* O vacancy near the interface of SiO2 on Si-strained Si0.5Ge0.5(001), d = 0.4 Å from interface 1 into a-SiO2, local coordination 2 × Si: HSE06 (remark: one site in one model; one charge is only metastable; this method missed its lab check; includes rebonding) vertical trap level above EV of Si0.5Ge0.5, charge state +2 → +1 0.33 eV, relaxation energy after the vertical transition from charge +2 to +1 0.45 eV, mass-weighted distortion ΔQ (+2/+1) 11.7 amu^½ Å
* Zn2SnO4 (P4122) with Ge on 6.25% of the Sn sites (7.7×10²⁰ cm⁻³), periodic array of neutral dopants, at the undoped r2SCAN lattice, no spin-orbit coupling: LAK on r²SCAN geometries (remark: not checked against measurements) zone-folding-corrected conduction-band group velocity relative to the undoped band's, at the Fermi level that one electron per dopant would give 1, Bloch character of the unfolded conduction band at the filling level for one electron per dopant atom 100 %, site-projected CB weight on Ge (at the filling level for 1 electron/dopant) 1.2 %, projected weight of the undoped conduction band on the atom to be replaced, at the level one electron per dopant would reach 1.4 %
* H_i in a-In-Ga-Zn-O (In:Ga:Zn = 2:2:1), 168-atom cell, configuration 7, Fermi energy at the conduction band edge, ½H2 reference: r2SCAN (remark: a learned potential made the glass; the activation energy is too high, to judge by measurements) ΔEf(min) + ΔEm(long-range) for charge state +1 -0.08 eV
* amorphous InGaZnO4 of low density (4.75 g/cm³), Ga atom (neighbours O at 1.84, 1.86 and 2.16 Å; nearest metal Zn at 2.99 Å; 2.95 Å from the defect) with the most spin in its sphere at an O vacancy with one H 3.6 Å away (charge 0; as H on metal; the missing O was bonded to 1 In, 2 Ga and 1 Zn; the metals nearest to the vacant site are Ga at 1.8 Å, Zn at 2.7 Å, Ga at 3.0 Å, Ga at 3.4 Å and Ga at 3.7 Å): r2SCAN (remark: a learned potential made the glass; this form is never the stable one in HSE06) spin-up minus spin-down s-electron count in the atomic PAW sphere 0.217 electrons, p component of the local spin magnetization in the PAW sphere 0.122 electrons, d-projected spin population within the atomic PAW sphere 0.005 electrons
* Si(100)-(2×1) with the dangling bond of every dimer atom saturated by one H, reacted MoOCl4 (split into Cl4Mo (on H) and O (on Si)), 0.85 nm⁻² coverage: r²SCAN on r²SCAN+rVV10 geometries (remark: other products may be lower) vacuum level with the adsorbate relative to that of the adsorbate-free surface 0.78 eV
* 6-layer WS2 stacked as AbA BcB CaC AbA CaC BcB (anion sites upper case, cation sites lower case), atomic planes listed from the bottom, A/B/C for anions and a/b/c for cations: rev-vdW-DF2 (remark: not checked against measurements; this method probably binds layers somewhat too strongly) interlayer binding energy per interface 22.58 meV/Å²
* hexagonal La2O3 (No. 164), hafnium-vacancy pair (Hf(La)–V(La)), charge -3, spin 1/2, about C1 symmetry, nucleus: O with 4 La at 2.32 to 2.45 Å, 4.65 Å from the atom with the most spin: HSE06 (remark: not fully relaxed; probably depends on the cell's size) ¹⁷O Fermi contact term -2.29 MHz, axial component of the ¹⁷O hyperfine tensor, (A∥ − A_iso)/2 -4.07 MHz, quadrupolar coupling constant χ of oxygen-17 1.01 MHz, EFG asymmetry parameter η 0.74, atomic spin population (Voronoi partitioning) 0.078 electrons, integrated p spin density inside the atomic PAW sphere 0.016 electrons
* Bi-site Sb in free-standing BiOCl single layer: HSE06 (remark: the defect holds the carrier little better than the perfect sheet does; such values missed their lab check) transition level ε(0/2-) measured from the VBM 4.09 eV, transition level ε(0/2-) measured down from the CBM -0.32 eV, (0/-2) transition level referenced to vacuum -4.09 eV
* CH3* on CO-precovered Mo(110), 7.1 CO nm⁻², supercell area of 1.12 nm²: rev-vdW-DF2 (remark: this method missed its lab check on clean surfaces) adsorption energy E_ads (negative = bound) -2.36 eV, change in adsorption energy relative to the clean surface (positive = weaker binding) 0.32 eV
* reaction SiI3OCH(CH2N(CH3)2)(CH3)* ⟶ dmap* + SiI3* on a NiSi(010) slab terminated by Ni and Si (cell axes ordered b < a < c), dmap: 1-dimethylamino-2-propoxide: RPBE//rev-vdW-DF2 (remark: the surface itself rearranges; the path may rise further; it probably has a faster way to split; may include a sideways shift of the top layer, which this method favours; only an estimate, as no saddle converged) reaction barrier measured from the adsorbed reactant 0.88 eV
* β-Si3N4(0001) surface terminated with 6.0 F and 6.0 NH per nm², reaction Si* + F* + CF3COOH(g) → Si(CF3COO)* + HF(g) at a top Si atom (originally bonded to 3 N and 1 F), 1.50 nm² supercell: HSE06-D3(BJ)//r²SCAN+rVV10 (remark: not checked against measurements) reaction energy of the ligand uptake step 0.38 eV
* rupture of the Si–O linkage of Si(CH2Cl)(CH3)2–OSiH3 by aqueous HF, as a cluster model of a silylated oxide or low-k film, 3 added explicit waters, c(etchant) = 1 mol/L, along the associative path: r²SCAN-D4/SMD//B3LYP-D4 (remark: this method missed its lab check) Gibbs energy of activation at 25 °C taken as the largest increase from the reactants or any preceding minimum 94.4 kJ/mol, decadic logarithm of the Eyring–Polanyi rate per bond in s⁻¹ at 25 °C with etchant at 1 mol dm⁻³ -3.7